Calculated properties

r²SCAN gives an O atom (bonded to 3 In and 1 Zn; 2.63 Å from the defect) at an O vacancy holding two H (charge +2; as one H on metal and a hydroxyl; the missing O was bonded to 4 Zn; nearest metals Zn at 1.9 Å, Zn at 1.9 Å, Zn at 2.0 Å, Zn at 2.0 Å and Ga at 3.6 Å) in amorphous mixed oxide of indium, gallium and zinc in the atomic proportions 5:1:6 (remark: such values missed their lab check; a learned potential made the glass) a C_Q (e²qQ/h) of ¹⁷O of 4.08 MHz and a quadrupole asymmetry parameter η of 0.50. B3LYP-D4/C-PCM predicts that the second transition state in the aqueous cleavage of the Si-O bond of SiF-O at a corner of the cube Si8O12, whose other corners bear H (a cluster model of SiO2) by H3PO4 (3 further explicit waters, etchant at 1 mol/L, associative path; at this point: Si-O breaks and 2 H transfers) has an interatomic distance r(Si-O) for the bond to the departing group of 1.947 angstrom and an unsigned wavenumber of the imaginary mode of 416 cm-1. r²SCAN+rVV10//rev-vdW-DF2 predicts that COOH(ads) on Ru(10-15) at a preadsorbed dmpd coverage of 1.2 nm⁻² (1.69 nm² cell, dmpd: 2,4-dimethylpentadienyl) (remark: the same calculation in rev-vdW-DF2 missed its lab check on clean surfaces) has an E_f [H2O(g)/CH4(g)/H2(g) reference] of 0.93 eV. r²SCAN with HSE06 band edges predicts that the Ni_i defect in rutile magnesium difluoride (remark: a lower state may be missing; a charge may not be stable; a further charge may be stable) has a lowest stable charge state of -2 e. a mean-field microkinetic model on r²SCAN+rVV10//rev-vdW-DF2 (worse than guessing on published processes) gives thermal ALD of CuAl on Al/Cu-terminated η2-CuAl(001) (axes b < c < a) from Cu(P(CH3)3)Cp, then Al(N(CH3)2)3, then H2 (doses: 10 Pa for 2 s then 100 Pa for 10 s then 100 Pa for 10 s, with 5 s purges) (remark: this model missed its lab check; the precursor already loosens a ligand as it lands; the model has no sink for the precursor's carbon, so any that stays limits growth; self-limited growth, off the film's composition) a net growth per cycle (GPC) of Al at 100 °C of 0.00 atoms/nm² and a net growth per cycle (GPC) of Cu at 100 °C of 4.2 atoms/nm². DD-PBE0 on HSE06 geometries gives the (C_Si–Cl_C) defect complex in 4H-carborundum (4H polytype, charge 0, spin 1/2, on the hexagonal site of C and the quasi-cubic site of Si, about Cs symmetry, nucleus: C with 3 C at 1.60 to 1.61 Å, part of the defect, 4.25 Å from the atom with the most spin) an isotropic ¹³C hyperfine coupling constant of 3.12 MHz, an anisotropic ¹³C HFC A_aniso (A∥ = A_iso + 2A_aniso) of 0.15 MHz and an integrated spin magnetization in the atom's Voronoi volume of 0.001 electrons. HSE06 predicts that the Au_Al defect in ordered Ga0.875Al0.125As (F-43m, No. 216) (ordered phase of the alloy) (remark: may be too deep) has a PL band width W(300 K) for hole capture by the -2 state of 0.19 eV. rev-vdW-DF2 gives the reaction MoO2(acac)2* → MoO2(acac)* + acac* on Mo(110) precovered with 14.3 Al per nm² (1.75 nm² cell, acac: acetylacetonate) (remark: this method missed its lab check on clean surfaces' barriers; the barrier may be too high, as the path starts above the reactants' lowest state; a lower path, on which other bonds change too, may exist; only an estimate, as no saddle converged; further bonds break past the saddle) a forward activation barrier from the adsorbed reactant of 1.65 eV, a transition-state level on the energy profile, with the gas-phase reactant as zero of -3.44 eV and a transition-state energy relative to that on the clean surface, both referenced to the gas phase of 2.52 eV. r²SCAN ΔSCF gives an In atom (with a share of the trapped electrons; neighbours O at 2.16, 2.30, 2.44, 2.47 and 2.56 Å; nearest metal Zn at 2.69 Å; 1.86 Å from the defect) at an O vacancy holding one H (charge -1; as H on metal; the missing O was bonded to 1 In and 2 Zn; nearest metals Zn at 1.8 Å, In at 1.9 Å, Zn at 1.9 Å, In at 3.1 Å and Ga at 3.5 Å) in amorphous mixed oxide of indium, gallium and zinc in the atomic proportions 3:1:2 (remark: not checked against measurements; a learned potential made the glass; it may ionize in a larger cell; metals trap two of the electrons, and in HSE06 such forms are almost never as stable as charge +1; without the cell's charged background, about 0.2 eV higher per unit of positive charge) an In 3d chemical shift in binding energy, referenced to the average of all In sites in the defect-free film of -0.44 eV. DLPNO-CCSD(T)/CBS//B3LYP-D4 plus ωB97M-V/SMD solvation gives the aqueous reaction H2O2 + Ge(OH)(GeH3)2(OGeH3) → Ge(OH)(OOH)(GeH3)2 + GeH3(OH) (undissociated molecules at 1 mol/L in pure water, no explicit solvent) (remark: checked against only a few measurements) a change in Gibbs energy on reaction at 25 °C of 1.5 kJ mol⁻¹. rev-vdW-DF2 predicts that SiN(CH3)2 adsorbed on Ru/Si-terminated CsCl-type RuSi(110) precovered with 14.4 Si per nm² (slab cell with a surface area of 0.97 nm²) (remark: this method missed its lab check on clean surfaces; the surface itself rearranges) has a formation energy (gas-phase reference states: CH4, NH3, SiH4, H2) of 1.11 eV and a change in adsorption energy relative to the clean surface (positive = weaker binding) of 0.77 eV. r²SCAN on HSE06 geometries predicts that the (Ga_Al–Vac_Al) defect complex in α-aluminum(III) oxide (R-3c, No. 167) (-2 charge state, S = 1/2, symmetry close to C1) has a spin population summed over all Al atoms of -0.02 electrons, a spin population summed over all Ga atoms of 0.00 electrons and a spin population summed over all O atoms of 1.02 electrons. r²SCAN+rVV10 predicts that the reaction Mg(C5H5)2(g) → MgC5H5* + C5H5* (dissociative adsorption; MgC5H5 goes to the Ga atom and C5H5 to the P atom) at two top atoms that face each other across a trough (bare Ga and bare P) on unpassivated clean GaP(110) surface (in-plane supercell area 1.25 nm²) has a ZPE(adsorbed state before reaction) − ZPE(separated reactants) of 0.01 eV and a zero-point vibrational contribution to the energy of reaction, with the separated reactants as the zero of energy and the product as the final state of 0.03 eV. r²SCAN+rVV10//rev-vdW-DF2 gives the reaction BN(C(CH3)(NCH3))(CH3)* → Me-amd* + B* on Co(0001) (Me-amd: N,N'-dimethylacetamidinate) (remark: not checked against measurements) a ΔE_rxn (species adsorbed separately) of 1.34 eV. r²SCAN on HSE06 geometries predicts that the (Ba_Hf–H_i) defect complex in monoclinic hafnium(IV) oxide (charge 0, spin 1/2, about C1 symmetry, nucleus: H with 1 O at 0.97 Å, 1 Hf at 2.37 Å and 1 Ba at 2.95 Å, part of the defect, 5.6 Å from the atom with the most spin) (remark: this charge is never the stable one) has an A_iso(¹H) of 0.01 MHz, a ¹H dipolar hyperfine coupling T (A∥ = a_iso + 2T) of 0.70 MHz and an integrated spin magnetization in the atom's Voronoi volume of 0.000 electrons. optB88-vdW//rev-vdW-DF2 predicts that the reaction Ti(C6H6)2(g) + 3/2 SiH3Cl(g) → TiSi(s) + 2 C6H6(g) + 1/2 SiHCl3(g) + 2 H2(g) (remark: this method missed its lab check, putting depositions too far uphill) has a ΔEel for the reaction of -1.62 eV, a free energy of reaction, ΔGr, at 200 °C and a partial pressure of 1 bar for each gas of -2.70 eV, a free energy of reaction, ΔGr, at 300 °C and a partial pressure of 1 bar for each gas of -2.91 eV and a free energy of reaction, ΔGr, at 400 °C and a partial pressure of 1 bar for each gas of -3.13 eV.